DFT results

At the PET-OMat-S (machine-learned potential) level, MgPb₄SSe₂Te₂ (I4mm, No. 107) shows an energy of mixing from Pb4MgS3Se2 and Pb4MgTe3Se2 in the I4mm structure of 26.20 meV/atom.